Calculated properties

When AlSi₂O₄(PO₄) in P1 is calculated with DFT-r2SCAN, the volume is 14.2 A^3/atom.
We ran DFT-r2SCAN on Cs₃Nb(O₂)₄ in I4̄2m and found that its optical dielectric constant is 2.81, its lowest zone-centre optical mode frequency is 41 cm^-1, its highest phonon frequency at Γ with the non-analytical term correction is 908 cm^-1 and its mean wavenumber of the polar vibrational modes is 66 cm^-1.
When CaSc2S4 in Pnma is calculated with DFT-r2SCAN, the calculated bandgap energy is 1.44 eV.
We ran r2SCAN, for the best-conducting or the mean polarisation on PdSbAs in P213 and found that its lowest plasmon energy for the most conductive or the average polarisation is 17.79 eV.
We ran DFT-r2SCAN on Y₃Ru₂Ge₃ in Cmcm and found that its current spin polarization P (majority minus minority) is 0.0 %, its min. plasma freq. over all directions is 1.72 eV, its maximum plasma frequency over all directions is 2.79 eV, its ρλ figure of merit is 34.0 10⁻¹⁶ Ω m², its product of bulk resistivity and mean free path along the most favourable axis is 21.8 10⁻¹⁶ Ω m² and its product of bulk resistivity and mean free path along the least favourable axis is 50.4 10⁻¹⁶ Ω m².
When anti-Ruddlesden-Popper Sr4P2O in I4/mmm is calculated with r2SCAN+rVV10, the formation energy is -1.81 eV per atom.
We ran r2SCAN+rVV10 on Y₂C₂HCl in C2/m and found that its formation energy is -1.08 eV per atom.
When NaCa₂Pd₂ in Immm is calculated with DFT-r2SCAN, the formation energy is -0.47 eV per atom.
We ran DFT-r2SCAN on HfTi3N4 in Pm-3m and found that its magnetic moment is 0.00 Bohr magnetons per atom.
When Cs₃ReN₃ in C2/m is calculated with DFT-r2SCAN, the calculated density is 5.87 g/cc, the energy relative to competing phases is -12 meV atom⁻¹ and the energy of cohesion is 3.85 eV per atom.
We ran r2SCAN+rVV10 on K₂VMo₅S₆ in Pm and found that its formation energy is -0.95 eV per atom.
When Rb₃Pd₂H₅ in Immm is calculated with r2SCAN+rVV10, for the best-conducting or the mean polarisation, the lowest plasmon energy for the most conductive or the average polarisation is 3.55 eV.